Computed values

With r2SCAN, we obtain for CsRb2HgH5 (I4/mcm) a Cs 5p PDOS per atom integrated over occupied states of 6.0, a band center ε_5p − E_VBM of occupied Cs states of -8.23 eV, a Rb 4p PDOS per atom integrated over occupied states of 6.0, a band center ε_4p − E_VBM of occupied Rb states of -10.99 eV, a Hg 5d PDOS per atom integrated over occupied states of 9.9 and a band center ε_5d − E_VBM of occupied Hg states of -6.49 eV.
Calculations on Y2Se (Cmcm) with r²SCAN+rVV10 yield an Y 4d PDOS per atom integrated over occupied states of 2.0, a mean energy of the filled yttrium 4d states measured from the Fermi level of -1.71 eV, a Se 4p PDOS per atom integrated over occupied states of 4.6 and a mean energy of the filled selenium 4p states measured from the Fermi level of -4.52 eV.
With r²SCAN+rVV10, we obtain for Na2LiBiBr6 (R3) a Bi 6s PDOS per atom integrated over occupied states of 2.0, a band center ε_6s − E_VBM of occupied Bi states of -9.14 eV, a Bi 6p PDOS per atom integrated over occupied states of 2.0, a Br 4p PDOS per atom integrated over occupied states of 5.5 and a band center ε_4p − E_VBM of occupied Br states of -1.33 eV.
With r2SCAN, we obtain for NiPtCu (I4mm) a Ni 3d PDOS per atom integrated over occupied states of 8.8, a mean energy of the filled nickel 3d states measured from the Fermi level of -1.89 eV, a Pt 5d PDOS per atom integrated over occupied states of 9.1, a mean energy of the filled platinum 5d states measured from the Fermi level of -3.60 eV, a Cu 3d PDOS per atom integrated over occupied states of 9.7 and a mean energy of the filled copper 3d states measured from the Fermi level of -2.71 eV.
With r2SCAN, we obtain for V3NiC (P21/m) a V 3d PDOS per atom integrated over occupied states of 3.9, a mean energy of the filled vanadium 3d states measured from the Fermi level of -2.18 eV, a Ni 3d PDOS per atom integrated over occupied states of 8.8, a mean energy of the filled nickel 3d states measured from the Fermi level of -2.21 eV, a C 2p PDOS per atom integrated over occupied states of 3.3 and a mean energy of the filled carbon 2p states measured from the Fermi level of -4.64 eV.
With r2SCAN, we obtain for Sc4Ru3Ge (R-3m) a Sc 3d PDOS per atom integrated over occupied states of 1.8, a mean energy of the filled scandium 3d states measured from the Fermi level of -2.09 eV, a Ru 4d PDOS per atom integrated over occupied states of 7.5, a mean energy of the filled ruthenium 4d states measured from the Fermi level of -2.03 eV, a Ge 4s PDOS per atom integrated over occupied states of 1.4 and a mean energy of the filled germanium 4s states measured from the Fermi level of -9.08 eV.
Calculations on Sc3InB4 (Pmmm) with r2SCAN yield a Sc 3d PDOS per atom integrated over occupied states of 1.9, a mean energy of the filled scandium 3d states measured from the Fermi level of -2.29 eV, an In 5s PDOS per atom integrated over occupied states of 1.1, a mean energy of the filled indium 5s states measured from the Fermi level of -6.29 eV, an In 5p PDOS per atom integrated over occupied states of 2.3 and a mean energy of the filled indium 5p states measured from the Fermi level of -2.82 eV.
Calculations on Sr3Ga2Al3 (P63/mmc) with r2SCAN yield a Ga 4s PDOS per atom integrated over occupied states of 1.4, a mean energy of the filled gallium 4s states measured from the Fermi level of -5.72 eV, a Ga 4p PDOS per atom integrated over occupied states of 2.9, a mean energy of the filled gallium 4p states measured from the Fermi level of -1.80 eV, an Al 3p PDOS per atom integrated over occupied states of 2.4 and a mean energy of the filled aluminum 3p states measured from the Fermi level of -2.76 eV.